Computed values

Task: estimate the rVV10 result for Ti3Si3Mo2Ru4 (I4/mmm).
Answer: DOS near EF (about ±0.4 eV) 0.541 states/eV per atom

Q: What does PBEsol give for InAl4Sb5 (R3m)?
A: The volume is 30.2 Å3/atom.

Task: estimate the r²SCAN+rVV10 result for SnPtGe (F-43m).
Answer: volume 20.3 Å3/atom

Q: What does r2SCAN give for Ca2NH (P-3m1) (remark: without LO-TO splitting)?
A: The highest-frequency Γ mode without LO–TO splitting is 785 cm⁻¹.

Q: What does PBEsol give for CaMgS2 (Cmcm)?
A: The crystallographic density Dx is 2.449 g/cm3, the mean nearest-neighbor separation is 2.520 Å, the cell length a is 4.034 Å, the unit-cell edge length b is 15.79 Å, the cell length c is 5.471 Å and the shortest interatomic distance involving Mg is 2.412 Å.

Q: What does r2SCAN give for Ga5NAs4 (Imm2)?
A: The DOS near EF (about ±0.2 eV) is 0.013 states/eV per atom.

Q: What does r2SCAN give for PdCu3 (I4/mmm)?
A: The ρph(300 K) in the ab plane is 2.304 μΩ cm, the phonon-induced electrical resistivity in the c direction at 300 K is 1.945 μΩ cm, the electron-phonon coupling strength λ is 0.106 and the electron mean free path at 300 K is 41.51 nm.

Q: What does TASK give for Sb3Al2N5 (I-4m2)?
A: The DOS near EF (about ±0.2 eV) is 0.167 states/eV per atom.

Q: What does PET-MAD-S 1.6+D3(BJ) (machine-learned potential) give for InAl4P4Sb (R3m) (remark: without LO-TO splitting)?
A: The highest-frequency Γ mode without LO–TO splitting is 464 cm⁻¹.

Task: estimate the PET-OMat-S (machine-learned potential) result for PdNi2Sn (P4/mmm).
Answer: stiffness matrix element C44 85.53 GPa, Poisson's ratio νH in the Hill approximation 0.323, longitudinal wave velocity of the polycrystalline aggregate 4.915 km/s, transverse wave speed cT in a polycrystalline solid 2.511 km/s and θD from the mean sound velocity 346.2 K

Q: What does r²SCAN+D4 give for Cs2LiAlCl6 (Fm-3m)?
A: The lowest zone-center optical phonon frequency (negative if imaginary) is 63.17 cm⁻¹, the mean electronic dielectric constant ε∞ is 2.895, the n∞ (orientational average) is 1.702 and the double refraction (ne − no) is 0.000.

Task: estimate the PBEsol result for In2Sc3N5 (R3m).
Answer: lowest zone-center optical phonon frequency (negative if imaginary) 51.46 cm⁻¹, mean electronic dielectric constant ε∞ 6.976 and n∞ (orientational average) 2.641

Task: estimate the r2SCAN result for Fe3PdP (Pm-3m).
Answer: crystallographic density Dx 6.793 g/cm3, mean nearest-neighbor separation 2.279 Å, cell length a 4.208 Å and average distance from the P site to its 6 nearest neighbors 2.104 Å

Task: estimate the r2SCAN result for Li2PbGeSe2S2 (Fmm2).
Answer: frequency of the highest optical mode at Γ in the computed cell 385.5 cm⁻¹ and mixing energy relative to Li2PbGeSe4 and Li2PbGeS4 in the I-42m structure 5.351 meV atom⁻¹

Q: What does r²SCAN+D3(BJ) give for BiN2F5 (Immm)?
A: The calculated lowest direct band-gap energy E_dir is 3.182 eV.

Q: What does DD-r²SCANH give for ScInAl2N4 (P-4m2) (at 5 GPa)?
A: The calculated lowest direct band-gap energy E_dir is 3.814 eV.

Task: estimate the PET-MAD-S 1.6 (machine-learned potential) result for NiAs-type MgTe (P63/mmc) (+1% biaxial strain in the (0001) plane).
Answer: strain energy Es 1.821 meV atom⁻¹ and direction-averaged in-plane stress σip (positive for tension) 1.097 GPa

Q: What does HSE06 give for stannite Ag2CoSnS4 (biaxial ε∥ = +0.8%, (100) plane)?
A: The frequency of the highest optical mode at Γ in the computed cell is 358.3 cm⁻¹, the max. atomic spin moment ms is 2.594 Bohr magnetons, the strain energy Es is 0.465 meV atom⁻¹ and the direction-averaged in-plane stress σip (positive for tension) is 0.405 GPa.

Task: estimate the PBEsol result for Cd3AsClI2 (Pm).
Answer: calculated band-gap energy 0.74 eV

Task: estimate the HSE06 result for cubic SnO2 (Pa-3) (strained +2.25% in shear between [110] and [001]).
Answer: lowest zone-center optical phonon frequency (negative if imaginary) 109.7 cm⁻¹

Task: estimate the r2SCAN result for Ti2Zr2GeSi (P4mm).
Answer: crystallographic density Dx 5.767 g/cm3, mean nearest-neighbor separation 2.632 Å, cell length a 3.846 Å, cell length c 7.375 Å and average distance from the Zr site to its 8 nearest neighbors 2.794 Å

Task: estimate the HSE12 result for 1T-SnSe2.
Answer: calculated band-gap energy 1.52 eV
As measured, it has a band gap of 1.03 eV.

Task: estimate the LDA result for Pt2S2SeTe (Pm) (+1.5% shear strain between [010] and [100]).
Answer: DOS near EF (about ±0.2 eV) 0.250 states/eV per atom

Q: What does PET-MAD-S 1.6+D3(BJ) (machine-learned potential) give for beta-cristobalite SiO2 (I-42d) ([110] axis strained uniaxially by +1%)?
A: The strain energy Es is 0.428 meV atom⁻¹ and the axial stress under uniaxial loading (tensile positive) is 0.852 GPa.

Task: estimate the AM05 result for BeMgCd2Te3Se (Cm).
Answer: volume 29.3 Å3/atom

Q: What does PBEsol give for antiperovskite Sc3InN ([111] axis strained uniaxially by -3%)?
A: The lowest zone-center optical phonon frequency (negative if imaginary) is 151.8 cm⁻¹.

Q: What does LDA give for Cd2Zn3S2Se3 (R3m)?
A: The electron band mass is 0.09 m_e.

Q: What does r2SCAN give for La6As2SbBi2P (C2/m)?
A: The volume is 32.6 Å3/atom.

Task: estimate the TASK result for Mg3Nb2O8 (R-3m) (remark: doubtful).
Answer: directionally averaged hole effective mass (harmonic mean) 2.541 m_e

Q: What does v2-sregTM give for GeSi4C5 (I-4)?
A: The calculated band-gap energy is 1.53 eV.

Task: estimate the HSE06 result for L12 Pt3Sn (+2% (001) biaxial strain, out-of-plane dimension fixed).
Answer: DOS near EF (about ±0.2 eV) 0.224 states/eV per atom, ⟨vF⟩ 3.574 10⁵ m/s, strain energy Es 18.02 meV atom⁻¹ and direction-averaged in-plane stress σip (positive for tension) 8.479 GPa

Q: What does HSE06 give for Ba6NaCd2In3 (Immm) (remark: doubtful: it includes the strain energy of another functional's geometry)?
A: The ΔHf is -0.34 eV atom⁻¹.